DFT results

monoclinic HfO2 (P21/c), Zr on Hf's site next to interstitial N, charge 0, spin 1/2, about C1 symmetry / HSE06 (remark: this charge is never the stable one) / net spin on all the Hf atoms -0.01 electrons / net spin on all the N atoms 0.70 electrons / net spin on all the O atoms 0.31 electrons / net spin on all the Zr atoms 0.00 electrons
bixbyite In2O3 (Ia-3), Hf_In–V_In center, net charge -1, electron spin 1/2, host In sites with 6 bonds to O averaging 2.18 Å and 6 averaging 2.19 Å, symmetry close to C1 / DD-PBE0 on HSE06 geometries (remark: this charge is never the stable one) / net spin on all the Hf atoms 0.00 electrons / net spin on all the In atoms -0.02 electrons / net spin on all the O atoms 1.02 electrons
α-quartz SiO2 (P3221), Hf on Si's site next to N on O's site, charge +2, spin 1/2, about C1 symmetry / HSE06 / net spin on all the Hf atoms 0.01 electrons / net spin on all the N atoms 0.61 electrons / net spin on all the O atoms 0.37 electrons / net spin on all the Si atoms 0.01 electrons